amorphous indium-zinc oxide (1:5 In:Zn), O atom (bonded to 3 Zn; to 1 In and 3 Zn without the defect; 1.58 Å from the defect) at interstitial H (charge -1; as a hydroxyl; nearest metals Zn at 2.3 Å, Zn at 2.3 Å, In at 2.5 Å, Zn at 2.6 Å and Zn at 2.6 Å) by DFT-r2SCAN (remark: such values missed their lab check; a learned potential made the glass; it may ionize in a larger cell; metals trap two of the electrons, and in HSE06 such forms are almost never as stable as charge +1; includes a lasting rearrangement of the glass) => quadrupole coupling C_Q of ¹⁷O 2.55 MHz, field-gradient asymmetry η 0.81
Hf(NEtMe)4 adsorbed on amorphous SiO2 with 4.1 Si-CH3 per nm², 0.69 intact molecules per nm² by r2SCAN+rVV10 (remark: one small patch, and a learned potential made the glass) => shortest nonbonded distance from adsorbate Hf to surface H 3.41 Å, largest change in Hf-N bond length on adsorption 0.010 Å
a-InGaZnO (In:Ga:Zn = 1:1:4), Zn atom (bonded to 4 O; 3.84 Å from the defect) at an O vacancy (charge 0; the missing O was bonded to 1 In, 1 Ga and 1 Zn; nearest metals In at 1.9 Å, Zn at 2.0 Å, Ga at 2.0 Å, Zn at 3.2 Å and Zn at 3.3 Å) by LAK on r2SCAN geometries (remark: such values missed their lab check; a learned potential made the glass; it may ionize in a larger cell) => quadrupole coupling C_Q of ⁶⁷Zn -29.4 MHz
O-loss channel forming MoCl(OH)⁻ in DEA to gaseous MoOCl(OH) by ωB97M-V//ωB97X-D3(BJ) (remark: not checked against measurements) => thermochemical threshold energy at 0 K 5.15 eV
SiH3⁻ formation from In(SiH3)2 by gas-phase DEA with loss of neutral In(SiH3) by CCSD(T)//ωB97X-D3(BJ) (remark: not checked against measurements) => thermochemical threshold energy at 0 K -0.19 eV
clean W(110), reaction Ru(EtCp)2 → C14H17Ru* + H* (by C-H scission; Ru(EtCp)2 = bis(ethylcyclopentadienyl)ruthenium) at a full inhibitor layer of acetylacetone (enol) (bound by Hacac → C5H7O2* + ½ H2; 2.7 per nm²), less one molecule per cell,, cell footprint 1.48 nm² by rev-vdW-DF2//r2SCAN+rVV10 (remark: not checked against measurements; a spectator ligand has slipped on or left its metal) => transition-state energy (relative to the separated reactants) -0.70 eV, activation barrier (from the adsorbed state) 0.53 eV, shift of the transition-state energy by the inhibitor (inhibited less uninhibited surface, each at its best site) 2.76 eV, reaction energy (from the separated reactants to the adsorbed products) -1.56 eV
surface reaction MoI4* + SiCl3* ⟶ MoI3* + SiCl3I* on the Si-terminated Mo3Si(110) slab by harmonic transition-state theory on rev-vdW-DF2 (remark: this method missed its lab check on barriers) => log10 of the forward rate constant in s⁻¹ (200 °C, per site at unit coverages) 5.1, log10 of the forward rate constant in s⁻¹ (300 °C, per site at unit coverages) 6.5, log10 of the forward rate constant in s⁻¹ (400 °C, per site at unit coverages) 7.4
Ca-substituted perovskite SrTiO3 (4 Ca on Sr sites per 8 formula units), one quasi-random cell, (001) film clamped to the lattice of SrVO3, space group Pm, pseudocubic axes a ≤ b by DFT (LDA) (remark: not checked against measurements; for one orientation of the dopants) => lattice constant a 3.776 Å, lattice constant b 3.776 Å, lattice constant c 3.853 Å, volume per formula unit 54.95 Å³